Crystal  Symmetry  Theory  Formation energy [eV atom⁻¹]
InTl3P2As2  C2  r2SCAN  0.0
Ga4In2As3Sb3  P3m1  PBEsol  -0.2